Simulation summary

r2SCAN run on AlCa3Mg2 in Cmmm finished: small-sphere absorption in water over the 400–700 nm range = 29 μm²/μm³, small-sphere absorption in water over the 700–1350 nm range = 7.7 μm²/μm³
r2SCAN run on F2Li5PSe4 in Amm2 finished: me* = 0.59 m₀
r2SCAN+U run on NiO4W in P21/c finished: me* = 0.64 m₀
r2SCAN run on CuSc3 in Pnma finished: ⟨q_Bader⟩(Sc) = 1.13 e, ⟨q_Bader⟩(Cu) = -2.83 e
r2SCAN+U run on AgCl6NpRb in P-31c finished: spin splitting between the valence band edges = 0.11 eV, opposite-spin conduction band edge above the CBM = 0.68 eV
r2SCAN run on FePt2Sn4 in R-3m finished: N(EF) including spin-orbit coupling = 0.41 per eV per atom
r2SCAN run on Pt8Zn in I4/mmm finished: N(EF) including spin-orbit coupling = 0.98 per eV per atom, E_coh with spin-orbit coupling = 4.91 eV/atom
r2SCAN+rVV10 run on Cl8InPaTl2 in P2/m finished: valence band effective density of states Nv at 300 K = 1e+20 cm^-3, energy separation between the two highest valence bands = 0.40 eV
r2SCAN run on K3LaTe2O9 in P63/mmc finished: K/G = 3.13, longitudinal speed of sound = 5.33 km/s, speed of sound (transverse waves) = 2.52 km/s, Debye sound velocity vD = 2.84 km/s, ΘD = 335 K, minimal lattice thermal conductivity (k_min) = 0.91 W/(m·K)
r2SCAN+U run on AgBa2Co3F12 in C2/m finished: 4d orbital population per Ag atom (occupied states) = 10, mean energy of the filled silver 4d states measured from the valence band edge = -0.62 eV, 5p orbital population per Ba atom (occupied states) = 5.9, mean energy of the filled barium 5p states measured from the valence band edge = -11.19 eV, 3d orbital population per Co atom (occupied states) = 7.0, mean energy of the filled cobalt 3d states measured from the valence band edge = -3.35 eV
r2SCAN run on Au4Ge2Sr in C2/m finished: nearest-neighbour Au–Ge distance = 2.56 Å, nearest-neighbour Sr–Au distance = 3.22 Å
r2SCAN run on As4NiRh3Y2 in P-4m2 finished: bulk resistivity times mean free path along the axis where the product is largest = 32.6 ×10⁻¹⁶ Ω m²